Simulation summary

[r2SCAN+rVV10] Na1 Nb1 Se2 [P63/mmc]: net magnetic moment = 0.0 μB/atom
[r2SCAN] Np1 O4 Tl1 [P21/c]: shear modulus = 23 GPa, Young's modulus = 58 GPa